Computed values

Crystal & Space group & System & Theory & Remark & Result \\
\hline
vapor-phase ligand metathesis of In(CH3)3 with BBr3 giving In(CH3)2Br and BBr2CH3 & - & - & ωB97X-D3(BJ) & - & activation entropy at 298 K and 1 bar (from separated reactants, singlet path) -187.3 J/(mol K); zero-point contribution to the activation enthalpy (from separated reactants, singlet path) 5.3 kJ/mol \\
hexagonal La2O3 & P-3m1 & Zr-Y pair (Zr(La)–Y(La)), charge 0, spin 1/2, about Cs symmetry, nucleus: Y with 6 O at 2.25 to 2.41 Å, part of the defect, 3.95 Å from the atom with the most spin & HSE & this charge is never the stable one; the isotropic part lacks core polarization & isotropic ⁸⁹Y hyperfine coupling a -6.25 MHz; axial ⁸⁹Y hyperfine coupling b (A∥ = a + 2b) -0.24 MHz \\
MoCl4* + Si* → MoCl3* + SiCl* over Mo(321) at an Si precoverage of 5.4 per nm² & - & 1.11 nm² surface supercell & harmonic transition-state theory on optB88-vdW//rev-vdW-DF2 & the same calculation in rev-vdW-DF2 missed its lab check on clean surfaces' barriers; it may split as it lands; may be too fast, as any rise to the separated fragments isn't counted & log10 of the forward rate constant in s⁻¹ (200 °C, per site at unit coverages) 9.1; log10 of the forward rate constant in s⁻¹ (300 °C, per site at unit coverages) 9.7; log10 of the forward rate constant in s⁻¹ (400 °C, per site at unit coverages) 10.1 \\
isolated h-BN monolayer & - & one impact of a neutral 15 eV Ar atom, at normal incidence, trajectory 0.71 Å from an outermost B and 0.73 Å from an outermost N, 0 K substrate, depths referenced to the uppermost host atom, positive downward, negative above it & r2SCAN molecular dynamics & one trajectory, not a mean & gain in potential energy (at 95.3 fs) 7.43 eV; gain in potential energy (at 122.4 fs) 6.04 eV; gain in potential energy (at 164.3 fs) 5.38 eV \\
in-plane diffusion of Ru in the Σ = 7 (321)[-111] symmetric tilt grain boundary of Rh (fcc) & - & - & GGA-PBEsol & the same calculation in r2SCAN missed its lab check; not relaxed in its magnetic state & segregation energy from its most stable site in bulk Rh (negative if bound) -0.03 eV \\
wurtzite GaN & P63mc & S on N's site next to a vacancy of Ga, charge -2, Cs symmetry, local vibrational mode: the highest of 4, mainly a stretch of Ga-S, in a phonon gap & r²SCAN & its lab check passed, but had no case like this & harmonic wavenumber 404 cm-1; harmonic wavenumber (³⁴S in place of ³²S at the defect's S) 400 cm-1 \\
N vacancy in the vicinity of the a-Si3N4/a-Al2O3 interface & - & 4.1 Å into the amorphous Si3N4 from interface 2, site bonded to 2 Si, E_F at the VBM of amorphous Si3N4, vs. N2 molecules & HSE & one site in one model; not checked against measurements & formation energy (charge +1) -0.32 eV; formation energy (charge 0) 2.61 eV; formation energy (charge -1) 5.59 eV \\
alpha-Al2O3 & R-3c & Y on Al's site next to interstitial H, charge 0, spin 1/2, about C1 symmetry, nucleus: Y with 6 O at 2.06 to 2.29 Å, part of the defect, 2.78 Å from the atom with the most spin & r2SCAN on HSE06 geometries & this charge is never the stable one & net spin on the atom (in its Voronoi cell) -0.002 electrons \\